Simulation summary

Crystal & Space group & Case & Functional & Result \\
\hline
trigonal Yb$_{3}$P$_{6}$O$_{6}$N$_{8}$ & P$\bar{3}$, No. 147 & at 300 K & r2SCAN & 50% thermal conductivity accumulation frequency at 100 nm grain size 315 cm-1; 90% thermal conductivity accumulation frequency at 100 nm grain size 591 cm-1 \\
monoclinic VAsO$_{4}$ & P2$_{1}$/c, No. 14 & - & r2SCAN & u$_{rms}$(V) along a at 298 K 0.073 angstrom; rms displacement of V along the b axis at 298 K 0.071 angstrom; root mean square atomic displacement (V, ∥ c, 298 K) 0.082 angstrom; u$_{rms}$(As) along a at 298 K 0.062 angstrom; rms displacement of As along the b axis at 298 K 0.072 angstrom; root mean square atomic displacement (As, ∥ c, 298 K) 0.076 angstrom \\
tetragonal La$_{2}$Mo$_{2}$O$_{7}$ & I4$_{1}$/a, No. 88 & - & r2SCAN+U & energy above the hull (EAH) 0.0 meV per atom; density 6.44 g/cm^3 \\
orthorhombic YCuS$_{2}$ & P2$_{1}$2$_{1}$2$_{1}$, No. 19 & at 300 K & r2SCAN & lattice thermal conductivity along the a axis 1.2 W/(m K); lattice thermal conductivity along [010] 0.92 W/(m K); c-axis lattice thermal conductivity 1.1 W/(m K) \\